Simulation summary

PET-OMat-S (machine-learned potential) gives Ca2InGaN2 (calcium indium gallium nitride) (No. 99) (pressurized to 6 GPa) (remark: without LO-TO splitting) a highest zone-center phonon of 697 cm-1.
r2SCAN+D3(BJ) predicts that La2ScSbTe6 (No. 8) (remark: without LO-TO splitting) has a highest zone-center phonon of 212 cm-1.
DFT (r2SCAN) predicts that Co3Si (P63/mmc) (+1% biaxial strain in the (10-10) plane) (remark: without LO-TO splitting) has a highest zone-center phonon of 358 cm-1.
DFT-PBEsol gives intermetallic CoAu (No. 129) (remark: without LO-TO splitting) a highest zone-center phonon of 248 cm-1.
MACE-MPA-0 (machine-learned potential) gives Y2SeS (R3m) (remark: without LO-TO splitting) a highest zone-center phonon of 275 cm-1.
DFT (r2SCAN) gives Rb2Ga2SiGe (No. 187) (+3% equibiaxial strain in (0001)) (remark: without LO-TO splitting) a highest zone-center phonon of 314 cm-1.
SevenNet-0 (machine-learned potential) predicts that RhPt5 (C2/m) (+3.6% uniaxial strain along [100], other dimensions held) (remark: without LO-TO splitting) has a highest zone-center phonon of 144 cm-1.
DFT-PBEsol gives intermetallic Cu5In (No. 12) (+3% equibiaxial strain in (001)) (remark: without LO-TO splitting) a highest zone-center phonon of 239 cm-1.
B3LYP predicts that CaH4S2Br2 (No. 12) (remark: without LO-TO splitting) has a highest zone-center phonon of 2653 cm-1.
DFT-PBEsol predicts that Cs2Pb2I2Cl3Br (No. 38) ([100], [001] shear strain component = +5.4%) (remark: without LO-TO splitting) has a highest zone-center phonon of 218 cm-1.
PET-OMAD-S (machine-learned potential) gives CaAuSb (calcium gold antimonide) (No. 186) (remark: without LO-TO splitting) a highest zone-center phonon of 213 cm-1.
PET-OMAD-S+D3(BJ) (machine-learned potential) gives PbSi7C8 (No. 115) (remark: without LO-TO splitting) a highest zone-center phonon of 886 cm-1.
DFT (LDA) gives HfVI6 (hafnium vanadium iodide) (No. 162) (remark: not the ground state; without LO-TO splitting) a highest zone-center phonon of 227 cm-1.
DFT-PBEsol gives Cu3Y3SeS5 (No. 157) (remark: without LO-TO splitting) a highest zone-center phonon of 339 cm-1.
DFT (r2SCAN) gives Ge3Sn (C2/m) (remark: without LO-TO splitting) a highest zone-center phonon of 276 cm-1.
rVV10 gives HfSnS2Te2 (No. 156) (remark: without LO-TO splitting) a highest zone-center phonon of 292 cm-1.